PBEsol gives ordered Cs1.5RbLi0.5Sb (R-3m) a calculated band gap of 0.9 eV.
r²SCAN gives MoCr2Nb2Ta (Cmmm) (+2.4% biaxial strain in the (010) plane, other dimensions held) (remark: without LO-TO splitting) a top optical phonon of 235 cm⁻¹.
EAM (force field) predicts that MoTi2Zr (P4/mmm) (remark: doubtful: it relaxed to a cell whose proportions differ from the given one's by over 8%) has an elastic constant C44 of 86.57 GPa and a Poisson's ratio (Hill average) of 0.340.
PBEsol+U predicts that AuLi4NI2 (Immm) (remark: without LO-TO splitting) has a top optical phonon of 667 cm⁻¹.
optB88-vdW predicts that Sn2TiSe6 (C2/m) has a volume of 25 Å³ per atom.
PBEsol+D3 predicts that SnSTe (I212121) (-1% uniaxial strain along [100]) (remark: doubtful: it relaxed to a cell whose proportions differ from the given one's by over 8%) has a volume of 31 Å³ per atom.
PET-OMAD-S (machine-learned potential) predicts that CaAg4Sb2 (R-3m) has an elastic constant C44 of 13.10 GPa, a Poisson's ratio (Hill average) of 0.377, a longitudinal speed of sound in a polycrystal of 3.231 km/s, a transverse speed of sound in a polycrystal of 1.436 km/s and an elastic Debye temperature of 174.2 K.
MACE-MPA-0 (machine-learned potential) gives ordered Mg0.2Zn0.8 (I4/m) an energy of formation of 0.0 eV per atom.